r2SCAN meta-GGA run on La2Sb (I4/mmm, No. 139), substitutional As impurity at the Sb site (As_Sb), 1/10 substitution finished: DOS near EF (about ±0.4 eV) = 1.007 states/eV per atom
GGA-PBEsol run on Ta5Si3 (Fmmm, No. 69), substitutional Ge impurity at the Si site (Ge_Si) (10-fold site), 1/12 substitution finished: DOS near EF (about ±0.4 eV) = 0.347 states/eV per atom
r2SCAN+D3(BJ) run on Pt3TeSSe4 (Cm, No. 8), substitutional Br impurity at the Se site (Br_Se) (site 1 of 4), 1/12 substitution finished: DOS near EF (about ±0.4 eV) = 0.287 states/eV per atom
rev-vdW-DF2 run on Pt2Se3Te (P3m1), Fe substituting for Pt (next to 3 Se and 3 Te), 12.5% Fe finished: DOS near EF (about ±0.4 eV) = 0.606 states/eV per atom, spin polarization around the Fermi energy = -3.27 %, total magnetic moment per cell = 0.472 Bohr magnetons, largest atomic spin magnetic moment = 0.803 Bohr magnetons
r2SCAN meta-GGA run on TiNbRu4Al2 (R-3m, No. 166) finished: DOS near EF (about ±0.4 eV) = 0.452 states/eV per atom
vdW-DF run on Ti3Pd5 (P4/mmm, No. 123), substitutional Au impurity at the Pd site (Au_Pd) (next to 5 Pd and 5 Ti), 1/20 substitution finished: DOS near EF (about ±0.4 eV) = 0.808 states/eV per atom
PW91 run on Si7C (Amm2, No. 38), neutral Si-site vacancy (V_Si) (site 2 of 5), 32-site supercell finished: DOS near EF (about ±0.4 eV) = 0.168 states/eV per atom
r2SCAN+SOC run on Si5C4Ge (Cm), neutral Si vacancy (next to 2 C), 30-atom cell finished: DOS near EF (about ±0.4 eV) = 0.131 states/eV per atom
GGA-PBEsol run on Ba2TiTaO6 (P4/mmm, No. 123), neutral O-site vacancy (V_O) (next to 2 Ta), 30-site supercell (remark: doubtful: the average over energy may be far from the value at the Fermi level itself, and can even change the other way) finished: DOS near EF (about ±0.4 eV) = 0.283 states/eV per atom
GGA-PBE run on Sn2Si (Imma) (remark: doubtful: it relaxed to a cell whose proportions differ from the given one's by over 8%) finished: DOS near EF (about ±0.4 eV) = 0.156 states/eV per atom
GGA-PBE run on ordered In0.5Ga0.5As0.75Sb0.25 (R3m, No. 160), neutral In-site vacancy (V_In) (site 2 of 2), 32-site supercell finished: DOS near EF (about ±0.4 eV) = 0.280 states/eV per atom
MS2 run on ordered Si0.5Ge0.125Sn0.375 (R3m, No. 160), substitutional Al impurity at the Si site (Al_Si) (site 3 of 4), 25% Al substitution finished: DOS near EF (about ±0.4 eV) = 0.191 states/eV per atom
revTPSS run on AuAgHg2 (Pmm2), under -1.5% of biaxial strain in the (001) plane (on the ordered crystal's own axes) finished: DOS near EF (about ±0.4 eV) = 0.297 states/eV per atom
rSCAN run on HfTi2N3 (I4/mmm, No. 139), substitutional O impurity at the N site (O_N) (next to 4 Hf and 2 Ti), 1/15 substitution finished: DOS near EF (about ±0.4 eV) = 0.381 states/eV per atom
AM05 run on orthorhombic PtSi (010) (Pnma, No. 62), 3.6 Å thick film (remark: doubtful: the result may have an error that comes from the set-up or the analysis) finished: DOS near EF (about ±0.4 eV) = 0.675 states/eV per atom
DFT-LDA run on Sc2ZrAs2Se2 (Pmmm, No. 47), neutral Sc-on-Se antisite defect (Sc_Se) (next to 2 Sc and 2 Zr), 28-site supercell finished: DOS near EF (about ±0.4 eV) = 0.329 states/eV per atom
GGA-PBE run on PtZnGa2Al2 (R3m), neutral Pt-on-Ga antisite (4-fold site), 24-atom cell finished: DOS near EF (about ±0.4 eV) = 0.356 states/eV per atom
GGA-PBEsol run on AgInTe2 (R-3m, No. 166) finished: DOS near EF (about ±0.4 eV) = 0.472 states/eV per atom
GGA-PBEsol run on GeCSn14 (F-43m, No. 216) finished: DOS near EF (about ±0.4 eV) = 0.254 states/eV per atom, E_mix (ref. GeSn7 and CSn7, both P-43m) = 12.03 meV per atom
rev-vdW-DF2 run on W3MoGeSi7 (Cm), neutral Si vacancy (site 7 of 7), 36-atom cell finished: DOS near EF (about ±0.4 eV) = 0.311 states/eV per atom
rev-vdW-DF2 run on TiW2CN2 (P-6m2, No. 187), substitutional Mn impurity at the W site (Mn_W), 1/8 substitution (remark: doubtful) finished: DOS near EF (about ±0.4 eV) = 0.334 states/eV per atom
GGA-PBEsol run on TaSiC2 (P6_3mc, No. 186), substitutional N impurity at the C site (N_C) (next to 3 Si and 1 Ta), 25% N substitution finished: DOS near EF (about ±0.4 eV) = 0.501 states/eV per atom
GGA-PBE run on ScAg2Al (Fm-3m, No. 225), neutral Al-site vacancy (V_Al), 32-site supercell finished: DOS near EF (about ±0.4 eV) = 0.436 states/eV per atom
GGA-PBEsol run on NbGe2 (P3_212, No. 153), neutral Ge-on-Nb antisite defect (Ge_Nb), 27-site supercell (remark: doubtful: the average over energy may be far from the value at the Fermi level itself, and can even change the other way) finished: DOS near EF (about ±0.4 eV) = 0.370 states/eV per atom
optB88-vdW run on ordered Hf0.75Ti0.25N (R-3m, No. 166) finished: DOS near EF (about ±0.4 eV) = 0.341 states/eV per atom
WC run on VNbO4 (P21/c), neutral Nb vacancy, 36-atom cell finished: DOS near EF (about ±0.4 eV) = 0.347 states/eV per atom, spin polarization around the Fermi energy = 85.06 %, total magnetic moment per cell = 7 Bohr magnetons, largest atomic spin magnetic moment = 1.508 Bohr magnetons
PBE+D3(BJ)-ATM run on Ti2RuCN2 (Imm2) finished: DOS near EF (about ±0.4 eV) = 0.247 states/eV per atom
optB88-vdW run on ordered Hf1.5Ti1.5CN2 (Cm, No. 8) finished: DOS near EF (about ±0.4 eV) = 0.308 states/eV per atom
GGA-PBEsol run on WC-type ZrTe, neutral Te-on-Zr antisite defect (Te_Zr), 36-site supercell finished: DOS near EF (about ±0.4 eV) = 0.354 states/eV per atom
r2SCAN+rVV10 run on HfZr7C6N2 (C2/m) finished: DOS near EF (about ±0.4 eV) = 0.175 states/eV per atom
vdW-DF2 run on Ru5Si3 (Pbam, No. 55), neutral Ru-site vacancy (V_Ru) (next to 8 Ru and 6 Si), 32-site supercell finished: DOS near EF (about ±0.4 eV) = 0.703 states/eV per atom
r2SCAN meta-GGA run on AgAl (Pmmn), neutral Ag vacancy, under -1.2% of biaxial strain in the (010) plane, 32-atom cell finished: DOS near EF (about ±0.4 eV) = 0.263 states/eV per atom